DFT results

Calculations on N on the O site in tetragonal rutile O₂Sn (charge +1, spin 1, about Cs symmetry, nucleus: Sn with 6 O at 2.05 to 2.11 Å, 4.96 Å from the atom with the most spin, mean of 2 alike) with HSE06 (remark: this charge is never the stable one; the isotropic part lacks core polarization) yield an isotropic ¹¹⁹Sn hyperfine coupling constant A_iso of 15.0 MHz and a ¹¹⁹Sn dipolar hyperfine coupling T (A∥ = a_iso + 2T) of -0.82 MHz.